{"compound": "decomposition of adsorbed Mo(CO)6 to adsorbed Mo(CO)5 and adsorbed CO on Mo(110) with 11.4 preadsorbed O atoms per nm²", "system": "A = 1.75 nm²", "method": "rev-vdW-DF2", "remark": "the layer has a lower arrangement that the search missed; the layer rearranges into a higher form than its reference, and a lower one may exist", "Mo–C distance in the transition state, breaking bond [Å]": 3.00, "ν‡ (magnitude of the imaginary frequency, fixed slab) [cm-1]": 52, "net Bader charge on the adsorbate in the activated complex [e]": -1.43, "ZPE(TS) − ZPE(reactant state) [eV]": 0.00}
{"compound": "reaction MoH(Cp)* → MoH* + (Cp)* on Si-terminated hexagonal MoSi2(10-11)", "method": "rev-vdW-DF2", "remark": "the saddle has no imaginary mode on a rigid slab", "Mo–C distance in the transition state, breaking bond [Å]": 3.67, "net Bader charge on the adsorbate in the activated complex [e]": -0.87, "ZPE(TS) − ZPE(reactant state) [eV]": -0.06}